DFT results

HSE06 on r2SCAN geometries predicts that an O atom (bonded to 4 In; 3.12 Å from the defect) at an O vacancy (charge 0; the missing O was bonded to 1 In and 2 Zn; nearest metals Zn at 1.7 Å, In at 1.8 Å, Zn at 2.4 Å, In at 3.5 Å and In at 3.5 Å) in a-InZnO (In:Zn = 2:1) (remark: such values missed their lab check; a learned potential made the glass; includes a lasting rearrangement of the glass) has a NQCC C_Q for ¹⁷O of 2.72 MHz.
r2SCAN gives an O atom (bonded to 1 In, 1 Ga and 1 Zn at 1.79 to 2.20 Å) in a-In–Ga–Zn–O with cation ratio In:Ga:Zn = 5:1:3 (defect-free, quenched sample 5) (remark: such values missed their lab check; a learned potential made the glass) a NQCC C_Q for ¹⁷O of -4.99 MHz and an EFG asymmetry parameter η of 0.85.
HSE06 on r2SCAN geometries gives an O atom (bonded to 1 In and 2 Ga at 1.82 to 2.11 Å) in a-InGaO (In:Ga = 1:2) (defect-free, quenched sample 4) (remark: such values missed their lab check; a learned potential made the glass) a NQCC C_Q for ¹⁷O of 5.84 MHz.
r2SCAN predicts that an O atom (bonded to 3 Ga; 3.55 Å from the defect) at interstitial H (charge +1; as a hydroxyl; nearest metals Ga at 2.4 Å, Ga at 2.4 Å, Ga at 2.5 Å, Ga at 2.9 Å and Zn at 3.1 Å) in amorphous Ga-Zn oxide (Ga:Zn = 5:1) (remark: such values missed their lab check; a learned potential made the glass) has a NQCC C_Q for ¹⁷O of 4.76 MHz and an EFG asymmetry parameter η of 0.58.
HSE06 on r2SCAN geometries predicts that an O atom (bonded to 1 In and 2 Ga; 3.09 Å from the defect) at an O vacancy (charge +2; the missing O was bonded to 1 In, 1 Ga and 1 Zn; nearest metals Zn at 1.7 Å, Ga at 1.9 Å, In at 2.3 Å, Ga at 3.5 Å and Ga at 3.8 Å) in a-In–Ga–Zn–O with cation ratio In:Ga:Zn = 2:3:1 (remark: such values missed their lab check; a learned potential made the glass) has a NQCC C_Q for ¹⁷O of 6.07 MHz.
LAK on r2SCAN geometries predicts that an O atom (bonded to 1 In and 2 Ga; 2.64 Å from the defect) at interstitial H (charge -1; as H on metal; nearest metals In at 1.8 Å, In at 1.9 Å, Ga at 2.9 Å, Ga at 3.0 Å and Ga at 3.1 Å) in a-In–Ga–Zn–O with cation ratio In:Ga:Zn = 3:2:1 (remark: such values missed their lab check; a learned potential made the glass; usually not the lowest form at this charge; includes a lasting rearrangement of the glass) has a NQCC C_Q for ¹⁷O of 5.87 MHz.
HSE06 on r2SCAN geometries gives an O atom (bonded to 2 In and 2 Ga; 2.94 Å from the defect) at an O vacancy (charge 0; the missing O was bonded to 2 Ga and 1 Zn; nearest metals Ga at 1.5 Å, Ga at 1.6 Å, Zn at 2.2 Å, Zn at 3.6 Å and Zn at 3.6 Å) in a-In–Ga–Zn–O with cation ratio In:Ga:Zn = 1:4:1 (remark: such values missed their lab check; a learned potential made the glass) a NQCC C_Q for ¹⁷O of 4.98 MHz.
r2SCAN predicts that an O atom (bonded to 3 In; 3.59 Å from the defect) at an O vacancy holding one H (charge +1; as H on metal; the missing O was bonded to 2 In, 1 Ga and 1 Zn; nearest metals Ga at 1.8 Å, Zn at 2.3 Å, In at 2.6 Å, In at 2.9 Å and In at 3.1 Å) in amorphous In-Ga-Zn oxide (In:Ga:Zn = 3:1:1) (remark: such values missed their lab check; a learned potential made the glass) has a NQCC C_Q for ¹⁷O of 4.23 MHz and an EFG asymmetry parameter η of 0.77.